Simulation summary

crystal, space group, system, theory, remark, E_strain [meV/atom]
orthorhombic Sc2VAsO8, Amm2, under biaxial strain of +2.25% in the (001) plane, DFT (r2SCAN), doubtful: two programs disagree under PBEsol, 7.294